Ru6WNbSi4 [I4/mmm, #139], external pressure of 4 GPa by rev-vdW-DF2 -> density of states within about 0.4 eV of the Fermi level 0.499 states/eV per atom
Sr4Sc4In3Ga [I4mm], -2% uniaxial strain along [110] by DFT (PBEsol) -> density of states within about 0.4 eV of the Fermi level 0.803 states/eV per atom, energy relative to the unstrained cell 1.760 meV/atom, uniaxial stress, positive in tension -0.774 GPa
Ge2C [I-4m2, #119] by WC -> density of states within about 0.4 eV of the Fermi level 0.082 states/eV per atom
Pb3Si4Ge [Pm, #6] by hybrid DFT (HSE06) -> density of states within about 0.4 eV of the Fermi level 0.176 states/eV per atom, energy of mixing from Pb3Ge5 and Pb3Si5 in the Pmm2 structure 9.675 meV/atom
V2Nb [I4_1/amd, #141] by DFT (PBEsol) -> density of states within about 0.4 eV of the Fermi level 1.266 states/eV per atom
Ag7Co [Fmmm, #69] by hybrid DFT (HSE06) -> density of states within about 0.4 eV of the Fermi level 0.254 states/eV per atom, largest spin moment on one atom 2.071 μB
CdO [P3_221, #154], keeping the HgO lattice by rev-vdW-DF2 -> density of states within about 0.4 eV of the Fermi level 0.223 states/eV per atom
Ga3K3S3Te2Se [P31m, #157] by DFT (r2SCAN) -> density of states within about 0.4 eV of the Fermi level 0.784 states/eV per atom
ordered PtSe1.2Te0.8 [P3m1, #156], +0.75% [11-20] uniaxial strain by HSEsol -> density of states within about 0.4 eV of the Fermi level 0.256 states/eV per atom
Fe6BSi2 [P-62m] by DFT-LDA -> density of states within about 0.4 eV of the Fermi level 0.851 states/eV per atom, spin polarisation near the Fermi level -39.14 %, largest spin moment on one atom 2.068 μB
CuAuZrHf [Cmm2, #35] by DFT (PBEsol) (remark: doubtful: it relaxed to a cell whose proportions differ from the given one's by over 8%) -> density of states within about 0.4 eV of the Fermi level 0.528 states/eV per atom, highest zone-centre vibration of the computed cell 207.6 cm⁻¹
Ta2NbN3 [P-62c] by hybrid DFT (HSE06) -> density of states within about 0.4 eV of the Fermi level 0.074 states/eV per atom
Sc6Se5S [P-62m, #189] by DFT (r2SCAN) -> density of states within about 0.4 eV of the Fermi level 0.638 states/eV per atom, highest zone-centre vibration of the computed cell 279.8 cm⁻¹, energy of mixing from ScS and ScSe in the P63/mmc structure 4.961 meV/atom
AgCuNb4 [P4mm, #99] by HSEsol -> density of states within about 0.4 eV of the Fermi level 0.566 states/eV per atom, energy of mixing from Nb2Cu and Nb2Ag in the P4/nmm structure 5.465 meV/atom
ordered Sr0.5Ca0.5Rh2Sn2 [Cmmm, #65] by optPBE-vdW -> density of states within about 0.4 eV of the Fermi level 0.490 states/eV per atom, energy of mixing from SrRh2Sn2 and CaRh2Sn2 in the I4/mmm structure 1.765 meV/atom
AgPt3 [Cmmm, #65] by BEEF-vdW -> density of states within about 0.4 eV of the Fermi level 0.944 states/eV per atom
ZrCu2SiGe [Cmcm] by r²SCAN+SOC -> density of states within about 0.4 eV of the Fermi level 0.264 states/eV per atom, energy of mixing from ZrCu2Si2 and ZrCu2Ge2 in the I4/mmm structure 4.852 meV/atom
Sn2HgPb3Te6 [Amm2, #38] by hybrid DFT (HSE06) -> density of states within about 0.4 eV of the Fermi level 0.164 states/eV per atom
InAl2Se2S2 [Cm, #8] by DFT-LDA -> density of states within about 0.4 eV of the Fermi level 0.219 states/eV per atom
Ca4Ag3AuAs4 [Imm2] by DFT-LDA -> density of states within about 0.4 eV of the Fermi level 0.099 states/eV per atom
Sn2InCu6Rh3 [C2/m, #12], under +4.5% shear between [010] and [100] by WC -> density of states within about 0.4 eV of the Fermi level 0.380 states/eV per atom
Ca2RhNiZn [Cm] by DFT (r2SCAN) -> density of states within about 0.4 eV of the Fermi level 0.497 states/eV per atom, highest zone-centre vibration of the computed cell 228.3 cm⁻¹
Ta6Zr3B2C [C2/m, #12] by DFT (PBEsol) -> density of states within about 0.4 eV of the Fermi level 0.655 states/eV per atom, highest zone-centre vibration of the computed cell 729.9 cm⁻¹, energy of mixing from ZrTa2C and ZrTa2B in the Cmmm structure -5.042 meV/atom
TaNbCo6Al4 [I4/mmm], -2.25% biaxial strain in the (001) plane, other dimensions held by DFT (PBEsol) -> density of states within about 0.4 eV of the Fermi level 0.521 states/eV per atom, energy relative to the unstrained cell 19.44 meV/atom, mean in-plane stress, positive in tension -12.12 GPa
Fe2CoNiPd4P4 [I-42m], +6.75% shear strain between [100] and [001] by WC -> density of states within about 0.4 eV of the Fermi level 0.384 states/eV per atom
ThCr2Si2-type Ir2GdSi2, biaxially strained by +2% in the (001) plane by rev-vdW-DF2+U+SOC -> density of states within about 0.4 eV of the Fermi level 0.362 states/eV per atom, largest spin moment on one atom 6.874 μB, largest orbital moment on one atom, in size 0.002 μB
Al3CoMg2 [P6_3/mmc, #194] by optB86b-vdW -> density of states within about 0.4 eV of the Fermi level 0.511 states/eV per atom
In3Ga3As4Bi2 [P3m1] by TASK -> density of states within about 0.4 eV of the Fermi level 0.059 states/eV per atom
PbRh4La4Si3 [I4mm, #107] by DFT-LDA -> density of states within about 0.4 eV of the Fermi level 0.922 states/eV per atom
Ag3Sc2 [I4/mmm, #139] by r²SCAN+D3(BJ)-ATM+SOC -> density of states within about 0.4 eV of the Fermi level 0.627 states/eV per atom
NiCoCu10 [I4/mmm, #139], keeping the Ir10CoNi lattice by DFT (r2SCAN) -> density of states within about 0.4 eV of the Fermi level 0.470 states/eV per atom, spin polarisation near the Fermi level -30.43 %, largest spin moment on one atom 2.231 μB
V4SiS8 [F-43m, #216] by DFT-LDA -> density of states within about 0.4 eV of the Fermi level 0.628 states/eV per atom, largest spin moment on one atom 0.019 μB, spin polarisation near the Fermi level 5.41 %